Crystal	Space group	Case	Method	Result
HfTiGe2O8	No. 82	+1.6% biaxial (001) strain at constant perpendicular cell length	HSE06+BSE	exciton binding energy (lowest direct state) 0.799 eV; excitation energy of the lowest-lying bright excitonic state 3.326 eV; optical reflectivity at a wavelength of 589 nm 15.80 %; optical constant n at 589 nm 2.319
AuGaS2	No. 84	at the lattice parameters of AuAlS2	HSE06+BSE	exciton binding energy (lowest direct state) 0.680 eV; excitation energy of the lowest-lying bright excitonic state 3.723 eV; n(589 nm) with excitonic effects 2.307
C6H5NO2	P-1	-	HSE06+BSE	exciton binding energy (lowest direct state) 2.776 eV; excitation energy of the lowest-lying bright excitonic state 3.321 eV
ScSeCl	No. 59	-	HSE06+BSE	exciton binding energy (lowest direct state) 0.374 eV
Li8ZrSnO8	Amm2	-	G0W0+BSE	exciton binding energy (lowest direct state) 1.375 eV; excitation energy of the lowest-lying bright excitonic state 5.061 eV; n(589 nm) with excitonic effects 1.754
ZnN6	C2	-	HSE06+BSE	exciton binding energy (lowest direct state) 2.288 eV
C10H10Cl2CdN6O2	No. 2	under an applied pressure of 3 GPa	HSE06+BSE	exciton binding energy (lowest direct state) 1.692 eV
C2H18HgN2O12S2	No. 2	under an applied pressure of 1 GPa	G0W0+BSE	exciton binding energy (lowest direct state) 1.780 eV; n(589 nm) with excitonic effects 1.607
CH3F	No. 14	under an applied pressure of 4 GPa	G0W0+BSE	exciton binding energy (lowest direct state) 2.873 eV; n(589 nm) with excitonic effects 1.480
C4Cl6	C2/m	at 6 GPa	HSE06+BSE	exciton binding energy (lowest direct state) 1.058 eV; n(589 nm) with excitonic effects 2.019
nitric oxide	No. 14	-	G0W0+BSE	exciton binding energy (lowest direct state) 2.876 eV; excitation energy of the lowest-lying bright excitonic state 6.459 eV; n(589 nm) with excitonic effects 1.583
germanium tetrabromide	No. 15	under an applied pressure of 8 GPa	HSE06+BSE	exciton binding energy (lowest direct state) 0.711 eV; excitation energy of the lowest-lying bright excitonic state 3.235 eV; n(589 nm) with excitonic effects 2.300